Calculated properties

When cyclo[C(CH2CH3)(SiI2)CHCHCHCH] adsorbed on Ni-terminated δ-Ni2Si(100) (axes b < a < c) is calculated with rev-vdW-DF2 (remark: some starts fell apart, so it may be short-lived), the longest Si-I bond length within the adsorbate is 2.77 Å.